Simulation summary

PBEsol predicts that Ru: the Ru(0001) surface with 1 F and 2 H added, structure 8b4a5c has an E − E_initial of -3.62 eV.
PBEsol gives Si: the Si(001) surface with 1 Cl, 1 P, 1 Si and 2 H added, structure 1e81c6 an E − E_initial of -3.57 eV.
PBEsol gives SiC: 4H-SiC with 2 C and 3 O added, in charge state −1, structure da185c an E − E_initial of -3.40 eV.
PBEsol gives HfO2: polar orthorhombic HfO2 with 4 C and 1 N added, and 3 O removed, in charge state +1, structure 4e99d0 an E − E_initial of 0.04 eV.
r2SCAN gives MoS2: monolayer MoS2 with 3 O and 1 Si added, structure 586f2e an E − E_initial of -0.89 eV.
r2SCAN predicts that SiO2: α-quartz with 1 Al and 1 H added, and 2 O and 1 Si removed, in charge state +2, structure 9ba693 has an E − E_initial of -2.42 eV.